Compound & Symmetry & Case & Functional & Remark & Result \\
\hline
Mg4La2AuAg & Amm2 & (110) surface, 9.9 Å film & HSE06 & - & density of electronic states g(E) within roughly 0.2 eV on either side of the Fermi level 0.555 states/eV per atom \\
rhombohedral Zr$_3$Ir$_4$ & R$\bar{3}$ & Ir-site Pd (14-fold site), 1 out of 16 & LDA & doubtful: it includes the strain energy of another functional's geometry & substitution energy -0.3 eV \\
TaIrNiZn & I-4m2 & (100) surface, 5.8 Å film & r2SCAN & - & electron work function 4.7 eV \\
orthorhombic La$_5$YIn$_6$ (001) & Immm & 8.2 Å slab & r2SCAN & - & surface energy σ 0.8 J/m^2 \\
rhombohedral MgLaPd$_4$In$_2$ (11$\bar{2}$0) & R$\bar{3}$m & 4.5 Å slab & HSE06 & - & theoretical VBM–CBM gap 0.0 eV \\
orthorhombic BaYAgS$_2$Se & Cmcm & neutral Se vacancy, 36 atoms per supercell, pure elements as reference & MACE-MPA-0+D3(BJ) (machine-learned potential) & - & ΔE$_f$ 2.7 eV \\
Cu4CoSn2S7 & C2 & - & r2SCAN & not the ground state & theoretical VBM–CBM gap 0.2 eV \\
monoclinic K$_2$TlInO$_4$ & P2/m & - & PBE0 & - & theoretical widest DOS gap near the Fermi level E$_F$ 3.301 eV; theoretical E$_{LUMO}$ − E$_{HOMO}$ 3.301 eV \\
rhombohedral La$_8$P$_3$NTe$_4$ & R$\bar{3}$m & neutral La self-interstitial, 32 atoms/cell & r2SCAN & - & largest host-atom relaxation distance 0.473 Å \\
tetragonal ScHfSn (100) & P4/nmm & 6.3 Å slab & rev-vdW-DF2 & - & electron work function 3.8 eV \\
tetragonal ZrNbSi$_2$As$_2$ & P4mm & Zr-site Ti, 1 out of 4 & r2SCAN+SOC & - & density of electronic states g(E) within roughly 0.4 eV on either side of the Fermi level 0.272 states/eV per atom \\
HfPtSi2 & Pmn21 & (010) surface, 11.4 Å film & r2SCAN+rVV10 & doubtful & density of electronic states g(E) within roughly 0.2 eV on either side of the Fermi level 0.295 states/eV per atom \\
monoclinic Ag$_2$In$_3$ (100) & C2/m & 9.0 Å slab & HSE06 & - & theoretical VBM–CBM gap 0.0 eV \\
triclinic Ga$_2$Sc$_3$InN$_6$ & P1 & - & SOGGA11 & - & CBM effective mass 0.34 m₀ \\
Mg3ZnO4 & P-43m & Cu substituting for Zn, 1 in 4 & revTPSS & - & theoretical widest DOS gap near the Fermi level E$_F$ 1.633 eV; theoretical E$_{LUMO}$ − E$_{HOMO}$ 0.000 eV \\
tetragonal MgB$_2$S$_4$ (101) & I4/m & 12.3 Å slab & HSE06 & - & VBM depth below vacuum 6.8 eV \\
trigonal Zr$_2$TiSn$_2$Se$_{10}$ & P3m1 & Sn-site Al (site 1 of 2), 1 out of 6 & rVV10 & - & theoretical E$_{LUMO}$ − E$_{HOMO}$ 0.000 eV \\
Cd4S2TeSe & I-4 & - & PET-OMat-S+D3(BJ) (machine-learned potential) & - & transverse sound velocity v$_t$ of the polycrystalline aggregate 1.619 km/s; Debye temperature from elastic constants 178.7 K \\
Mg4FeRh5 & P4/mmm & (101) surface, 12.0 Å film & HSE06 & doubtful & spin polarization near the Fermi level -2.06 % \\
orthorhombic TlGaS$_2$ & I222 & - & r2SCAN & - & orientationally averaged effective hole mass (harmonic average) 0.618 m₀ \\
orthorhombic Pb$_3$TeO$_4$I$_2$ & Amm2 & - & SevenNet-0 (machine-learned potential) & - & cell volume per atom 24 Å3/atom \\
rhombohedral Cd$_4$ZnS$_4$Se (11$\bar{2}$0) & R3m & 6.1 Å slab & r2SCAN+D4 & - & surface energy σ 0.6 J/m^2 \\
tetragonal FePt$_4$Ni$_4$ (100) & I4/mmm & 7.8 Å slab & mBEEF & - & electron work function 4.8 eV \\
cubic Y$_2$CuGa & Fm$\bar{3}$m & - & r2SCAN+SOC & - & density of electronic states g(E) within roughly 0.2 eV on either side of the Fermi level 0.617 states/eV per atom; mean Fermi speed 3.204 10⁵ m/s \\
hexagonal LiSrP & P6$_3$/mmc & neutral P vacancy, 24 atoms per supercell, pure elements as reference & LDA & doubtful & ΔE$_f$ 4.4 eV \\
HfTa4Nb5 & P4/mmm & (110) surface, 9.3 Å film & HSE06 & - & theoretical VBM–CBM gap 0.0 eV \\
CaIrPtSi2 & Cmme & Ag substituting for Ir, 1 in 6 & MS1 & - & density of electronic states g(E) within roughly 0.4 eV on either side of the Fermi level 0.353 states/eV per atom \\
rhombohedral V$_2$CGe & R3m & neutral vanadium vacancy (site 1 of 2), 28 atoms per supercell, pure elements as reference & r2SCAN & - & ΔE$_f$ 2.8 eV \\
perovskite CdSnO$_3$ (100) & - & 11.2 Å slab & MS0 & - & VBM depth below vacuum 6.5 eV \\
monoclinic Tl$_2$CuAsO$_4$ & P2$_1$ & O-site F (site 1 of 4), x_F = 12.5% & r2SCAN & - & mean separation between the doped site and its nearest neighbour (NN) 2.046 Å; lattice volume change on a per-atom basis 1.167 % \\
Ca3Pt2Ga9 & C2/m & neutral Ca-on-Pt antisite, 28-atom cell & r2SCAN & - & density of electronic states g(E) within roughly 0.4 eV on either side of the Fermi level 0.247 states/eV per atom \\
orthorhombic NaPd$_3$Ge$_2$ & Imma & Pd-site Cu (site 2 of 2), 1 out of 18 & HSE06 & - & density of electronic states g(E) within roughly 0.4 eV on either side of the Fermi level 0.173 states/eV per atom \\